Simulation summary

Task: estimate the r2SCAN on HSE06 geometries result for Pt on Ti's site in tetragonal SrTiO3 (I4/mcm) (charge +1, spin 1/2, about C1 symmetry, nucleus: Sr with 12 O at 2.64 to 2.86 Å, 3.38 Å from the atom with the most spin) (remark: some of the distortion may be the host's own; the isotropic part lacks core polarization).
Answer: isotropic ⁸⁷Sr hyperfine coupling a -1.16 MHz and axial ⁸⁷Sr hyperfine coupling b (A∥ = a + 2b) -0.35 MHz

Task: estimate the r2SCAN on HSE06 geometries result for the Sr–Ti complex (SrHf–TiHf) in monoclinic hafnia (charge -1, spin 1/2, about C1 symmetry, nucleus: Sr with 7 O at 2.27 to 2.55 Å, part of the defect, 4.45 Å from the atom with the most spin) (remark: this charge is never the stable one; the isotropic part lacks core polarization).
Answer: isotropic ⁸⁷Sr hyperfine coupling a -11.4 MHz and axial ⁸⁷Sr hyperfine coupling b (A∥ = a + 2b) -2.33 MHz

Task: estimate the PBEsol on HSE06 geometries result for a substitutional Sr impurity at the Al site (SrAl) in wurtzite aluminum nitride (No. 186) (charge +1, spin 1, about Cs symmetry, nucleus: Sr with 5 N at 2.28 to 2.90 Å, part of the defect, 2.3 Å from the atom with the most spin) (remark: the isotropic part lacks core polarization).
Answer: isotropic ⁸⁷Sr hyperfine coupling a 14.1 MHz and axial ⁸⁷Sr hyperfine coupling b (A∥ = a + 2b) -4.66 MHz